First-principles data

Within HSE, K incorporated on the Si sublattice (K_Si) in 3C-SiC (charge state +1, 2 unpaired electrons) is found to have a d(K–C) for the 4 closest C atoms of 2.32 Å and a K–C stretching force constant for the 4 nearest C neighbors of 6.3 eV/Å².